Calculated properties

PBE0 predicts that monoclinic Br4 Cl4 Hf1 Zr1 (P2) (remark: doubtful: it includes the strain energy of another functional's geometry) has a ΔH_mix relative to HfZrCl8 (P2) and HfZrBr8 (P2) of -1.099 meV atom⁻¹.